DFT results

According to r²SCAN+rVV10, the reaction Si2H6(g) + H* → Si2H5* + H2(g) (exchange with a surface group; the molecule's Si atom gives one of its own H atoms to the leaving group, and takes the surface's) at a surface Ge atom on H-terminated Ge(110) (1.36 nm² cell) has an interatomic distance of the newly created Si-Ge bond in the reaction product of 2.39 Å and an interatomic distance of the newly created Si-H bond in the reaction product of 1.49 Å.